When LaAuO (P4/nmm) is calculated with r2SCAN meta-GGA, the orientationally averaged effective hole mass (harmonic average) is 0.541 m_e.
We ran BEEF-vdW on HfTi2Pt4Bi4 (I-42m) and found that its orientationally averaged effective hole mass (harmonic average) is 0.688 m_e.
When Ba2InBiO6 (R-3) is calculated with DFT (PBEsol), the orientationally averaged effective hole mass (harmonic average) is 1.698 m_e.
When PtN2O2 (R-3m) is calculated with DFT-LDA (remark: doubtful), the orientationally averaged effective hole mass (harmonic average) is 4.217 m_e.
When Ba2MgCrO6 (Fm-3m) is calculated with OFR2 (remark: doubtful), the orientationally averaged effective hole mass (harmonic average) is 2.174 m_e.
We ran MGGAC on HfPtSi (F-43m) and found that its orientationally averaged effective hole mass (harmonic average) is 0.413 m_e.
When TiAs2O6Cl2 (P-3) is calculated with HSE06+D3(BJ) (remark: doubtful), the orientationally averaged effective hole mass (harmonic average) is 2.813 m_e.
When RbSr2TaO5 (Immm) is calculated with optB88-vdW (remark: doubtful), the orientationally averaged effective hole mass (harmonic average) is 2.646 m_e.